Task: estimate the r²SCAN result for tetragonal LiMnO₂.
Answer: net magnetic moment 0.0 μB/atom

Task: estimate the r²SCAN result for Fe3P in Fm-3m.
Answer: net magnetic moment 1.6 μB/atom
As measured, Fe3P (I-4) has a saturation moment per atom of 1.38 μB.

Task: estimate the r²SCAN result for orthorhombic Sc₇Rh₂Se₂ in Imm2.
Answer: net magnetic moment 0.0 μB/atom

Task: estimate the r²SCAN result for vacancy-ordered double perovskite Cs₂TeCl₆.
Answer: net magnetic moment 0.0 μB/atom

Q: What does r2SCAN+rVV10 give for monoclinic Ag₂CdSiSeS₃ in Cm?
A: The net magnetic moment is 0.0 μB/atom.

Task: estimate the r²SCAN result for PbFCl-type LaSF.
Answer: net magnetic moment 0.0 μB/atom

Task: estimate the r2SCAN+rVV10 result for tetragonal KPd₂As₂ in I4/mmm.
Answer: net magnetic moment 0.0 μB/atom

Task: estimate the r²SCAN result for Sr3Au4Sn4 in Immm.
Answer: net magnetic moment 0.0 μB/atom

Q: What does HSEsol give for monoclinic Cu₂Ga₂Te₃Se in C2?
A: The net magnetic moment is 0.0 μB/atom.

Task: estimate the r²SCAN result for Mg3CdS4 in P-43m.
Answer: net magnetic moment 0.0 μB/atom

Q: What does GGA-PBEsol give for tetragonal SrCu₂Si₂ in I4/mmm?
A: The net magnetic moment is 0.0 μB/atom.

Task: estimate the r²SCAN result for orthorhombic Y₂Mo₃Ge₄ in Pnma.
Answer: net magnetic moment 0.0 μB/atom